DFT results

DFT (r2SCAN) predicts that a Ga atom (with a share of the trapped electrons; neighbours O at 1.86, 1.97 and 1.98 Å; nearest metal Ga at 2.51 Å; 1.26 Å from the defect) at an O vacancy (charge 0; the missing O was bonded to 3 Ga; nearest metals Ga at 1.3 Å, Ga at 1.4 Å, Ga at 3.0 Å, Ga at 3.2 Å and Ga at 3.5 Å) in amorphous GaZnO_x (Ga/Zn = 5/1) (remark: such values missed their lab check; a learned potential made the glass; includes a lasting rearrangement of the glass) has a C_Q (e²qQ/h) of ⁷¹Ga of 30.3 MHz and a quadrupolar asymmetry parameter ηQ of 0.62.